formula, symmetry, experimental value, theory, remark, net moment [μB/atom]
Cd2TeSe, "I-42d, #122", -, hybrid DFT (HSE06), -, 0.00
Ca3Li4Si2N6, "C2/c, #15", -, r²SCAN+rVV10, -, 0.00
In2Se5, "Cc, #9", -, r²SCAN+rVV10, -, 0.00
HfMgCa3Si3O12, "Ia-3, #206", -, DFT (r2SCAN), -, 0.00
Al3InMg2Te4Se4, "P1, #1", -, r²SCAN+rVV10, -, 0.00
Lu2HfO5, Pnma, -, DFT (r2SCAN), -, 0.00
BiNa3Te3, "P2_13, #198", -, r²SCAN+rVV10, -, 0.00
Mn2Bi3SbSeS7, "P2_1/m, #11", -, r²SCAN+rVV10, -, 0.00
Ba2IrPdB2N2, P-4m2, -, DFT (r2SCAN), -, 0.00
Ge17Se2, R-3m, -, DFT (PBEsol), -, 0.00
K2Zr3Te4, R3m, -, rev-vdW-DF2, -, 0.00
Al3O4, "P2_1/m, #11", -, r²SCAN+rVV10, -, 0.00
CsRh8Zn2Ga2As3, P4/mmm, -, DFT (r2SCAN), -, 0.00
TiMnN2, "Pna2_1, #33", -, hybrid DFT (HSE06), -, 0.00
Mn2CuTe6, "Pbca, #61", -, DFT (r2SCAN), -, 0.00
SnCd2PbAg4S8, "P-4, #81", -, r²SCAN+rVV10, -, 0.00
Ni9Pd2B10, C2/m, -, DFT (PBEsol), -, 0.00
Ti9Ni2Ru18B8, P4/mbm, -, DFT (r2SCAN), the magnetic order is undecided, 0.10
NbTaO5, "Pmc2_1, #26", -, r²SCAN+rVV10, -, 0.00
Bi2AuSr2Ba2, "R-3m, #166", -, r²SCAN+rVV10, -, 0.00
GaMg2CuSe4, "I-42m, #121", -, DFT (r2SCAN), -, 0.00
Sr4MgTe5, I4, -, DFT (r2SCAN), -, 0.00
MnBa4O6, "I4/mmm, #139", -, DFT (r2SCAN), -, 0.00
Nb8CuBa8K7S32, "P1, #1", -, HSEsol, -, 0.00
CsDySe2, R-3m, -, r²SCAN+rVV10, 4f moments left out, 0.00
ReTa3CuBi11O28, "P1, #1", -, hybrid DFT (HSE06), -, 0.00
Nb3W2Si3C, P4/mmm, -, r²SCAN+rVV10, -, 0.00
FeB (iron monoboride), "I4_1/amd, #141", "FeB (FeB type, Pnma): saturation moment per atom 0.56 μB (bulk magnetic measurements)", DFT (r2SCAN), -, 1.06
Tc2WSi, "Fm-3m, #225", -, DFT (r2SCAN), -, 0.00
MoTa7N8, "P-6m2, #187", -, DFT (r2SCAN), -, 0.00
Ni7Si, "Fm-3m, #225", -, DFT (PBEsol), -, 0.30
GaPd4Ni2Si5, "Pmn2_1, #31", -, DFT (r2SCAN), -, 0.00